Calculated properties

Formula, Symmetry, System, Method, Remark, Mean Fermi velocity [10⁵ m/s]
Ti, P6/mmm, at 3 GPa, LAK, -, 2.031
Ga2AgTi, P3m1, -, DFT (r2SCAN), doubtful, 2.485